DFT results

r²SCAN run on CuY2PSe2 in I-4m2 finished: volume = 28.2 Å^3/atom
PET-OMAD-S (machine-learned potential) run on Y4GeBiSe2 in Imma, No. 74, Imma ordering, 62% unlike pairs finished: volume = 25.5 Å^3/atom
vdW-DF3-opt1 run on Al2CuAg2 in I4/mmm, No. 139 finished: volume = 15.4 Å^3/atom
rigid-ion Morse (force field) run on GeSiO4 in P-42_1m, No. 113, +1.6% equibiaxial strain in (100) finished: volume = 9.0 Å^3/atom
GGA-PBEsol run on vanadium tetraphosphide in C2/c, No. 15, +0.5% equibiaxial strain in (100) finished: volume = 15.4 Å^3/atom
r²SCAN run on AuRuBa2 in R3m, No. 160 finished: volume = 39.0 Å^3/atom
PET-MAD-S 1.6+D3(BJ) (machine-learned potential) run on C6H5FN2 in P-1, at 1.5 GPa finished: volume = 9.1 Å^3/atom
r²SCAN run on Ru5Ga3 in Cmmm finished: volume = 13.7 Å^3/atom